orthorhombic TiIr2 [Cmmm, #65], (100) surface plane, thickness t = 7.7 Å
functional: HSE06
theoretical VBM–CBM gap: 0.00 eV